First-principles data

Calculations on Zr2CoNi (P21/m) (+1% biaxial strain in the (001) plane, other dimensions held) with EAM (force field) (remark: doubtful: it relaxed to a cell whose proportions differ from the given one's by over 8%) yield an energy relative to the unstrained cell of 2.749 meV/atom and a mean in-plane stress, positive in tension of 2.690 GPa.
Calculations on SrCdBiF (P4/nmm) (+2% [110] uniaxial strain) with r2SCAN meta-GGA yield an energy relative to the unstrained cell of 1.207 meV/atom and a uniaxial stress, positive in tension of 0.778 GPa.
Calculations on Pb4Cd2Se5Te (P-3m1) (-0.75% biaxial strain in the (0001) plane) with r2SCAN meta-GGA yield an energy relative to the unstrained cell of 0.820 meV/atom and a mean in-plane stress, positive in tension of -0.629 GPa.
Calculations on Ga₂AlBP₄ (P3m1) (+3% equibiaxial strain in (10-10)) with r2SCAN meta-GGA yield an energy relative to the unstrained cell of 21.86 meV/atom and a mean in-plane stress, positive in tension of 6.139 GPa.
With DFT-LDA, we obtain for Mg₃ZnO₄ (P3m1) ((0001) in-plane biaxial strain of +1.5%, no out-of-plane cell relaxation) an energy relative to the unstrained cell of 5.050 meV/atom and a mean in-plane stress, positive in tension of 4.507 GPa.
With PET-OMat-S (machine-learned potential), we obtain for Au₂AsPO₈ (C2) (+2.4% [010] uniaxial strain) (remark: doubtful: it relaxed to a cell whose proportions differ from the given one's by over 8%) an energy relative to the unstrained cell of 0.160 meV/atom and a uniaxial stress, positive in tension of 0.117 GPa.
Calculations on MgHgZn₂Se₄ (P-4m2) ((001) in-plane biaxial strain of -4.5%, no out-of-plane cell relaxation) with PBEsol+D3(BJ) yield an energy relative to the unstrained cell of 44.01 meV/atom and a mean in-plane stress, positive in tension of -7.136 GPa.
Calculations on Sr₄Sc₄In₃Ga (I4mm) (+1% [110] uniaxial strain) with HISS yield an energy relative to the unstrained cell of 0.701 meV/atom and a uniaxial stress, positive in tension of 0.719 GPa.
Calculations on calcium monoaluminate (P2₁/m) (+2.4% axial strain along [100] at fixed cross-section) with PET-OMat-S (machine-learned potential) yield an energy relative to the unstrained cell of 7.216 meV/atom and a uniaxial stress, positive in tension of 8.842 GPa.
Calculations on Cu3Au-type PtCu₃ ((001) in-plane biaxial strain of +2.4%, no out-of-plane cell relaxation) with MEAM (force field) yield an energy relative to the unstrained cell of 14.27 meV/atom and a mean in-plane stress, positive in tension of 7.050 GPa.
With Tersoff (force field), we obtain for GeSi3 (P3m1) (+2.4% biaxial strain in the (0001) plane) an energy relative to the unstrained cell of 14.83 meV/atom and a mean in-plane stress, positive in tension of 4.638 GPa.
Calculations on ZnHgS2 (Pmn21) (+0.75% biaxial strain in the (001) plane) with DFT (PBEsol) yield an energy relative to the unstrained cell of 0.793 meV/atom and a mean in-plane stress, positive in tension of 0.753 GPa.
Calculations on fcc iridium (+1.6% axial strain along [110] at fixed cross-section) with PET-MAD-S 1.6 (machine-learned potential) yield an energy relative to the unstrained cell of 5.924 meV/atom and a uniaxial stress, positive in tension of 8.021 GPa.
With r2SCAN meta-GGA, we obtain for magnesium monoxide (Fm-3m) (+4.5% shear, axes [001] and [110]) an energy relative to the unstrained cell of 9.199 meV/atom and a shear stress of 7.051 GPa.
Calculations on SnSb2Te4 (R-3m) (+2.4% biaxial strain in the (0001) plane, other dimensions held) with DFT-LDA yield an energy relative to the unstrained cell of 11.57 meV/atom and a mean in-plane stress, positive in tension of 2.340 GPa.
With r2SCAN meta-GGA, we obtain for α-SnS (Pnma) (+1% uniaxial strain along [001]) an energy relative to the unstrained cell of 0.130 meV/atom and a uniaxial stress, positive in tension of 0.148 GPa.
Calculations on LuCuO₂ (P6₃/mmc) ((10-10) in-plane biaxial strain of -1.5%, no out-of-plane cell relaxation) with r2SCAN+D3(BJ)-ATM yield an energy relative to the unstrained cell of 7.777 meV/atom and a mean in-plane stress, positive in tension of -5.978 GPa.
Calculations on MgBe₅S₂Te₄ (P3m1) (+3% axial strain along [0001] at fixed cross-section) with DFT (PBEsol) yield an energy relative to the unstrained cell of 7.851 meV/atom and a uniaxial stress, positive in tension of 3.920 GPa.
With DFT (PBEsol), we obtain for zinc-blende SiGe (F-43m) (+1.2% shear, axes [001] and [110]) an energy relative to the unstrained cell of 0.673 meV/atom and a shear stress of 0.839 GPa.
With r2SCAN meta-GGA, we obtain for YNbSe₄ (C2/c) ((010) in-plane biaxial strain of +2%, no out-of-plane cell relaxation) an energy relative to the unstrained cell of 9.848 meV/atom and a mean in-plane stress, positive in tension of 3.054 GPa.
With optB88-vdW, we obtain for CdI2-type silicon(IV) sulfide (+2.25% axial strain along [11-20] at fixed cross-section) an energy relative to the unstrained cell of 5.382 meV/atom and a uniaxial stress, positive in tension of 3.924 GPa.
Calculations on Rb₂KInBr₄ (P2/m) (+1% [001] uniaxial strain) with WC yield an energy relative to the unstrained cell of 0.148 meV/atom and a uniaxial stress, positive in tension of 0.126 GPa.
Calculations on BaAsF (Cmcm) (+2% equibiaxial strain in (001)) with DFT (PBEsol) yield an energy relative to the unstrained cell of 5.640 meV/atom and a mean in-plane stress, positive in tension of 1.896 GPa.
Calculations on orthorhombic stannous selenide (Pnma) (-0.8% [100] uniaxial strain) with DFT-LDA yield an energy relative to the unstrained cell of 0.308 meV/atom and a uniaxial stress, positive in tension of -0.506 GPa.